First-principles data

With HSE06 on r2SCAN geometries, we obtain for an O atom (bonded to 1 Ga and 2 Zn at 1.80 to 1.92 Å) in low-density a-InGaZnO4 (ρ = 5.24 g/cm³) (undefected host, quenched structure no. 8) (remark: such values missed their lab check; a learned potential made the glass) a C_Q(¹⁷O) of -4.47 MHz.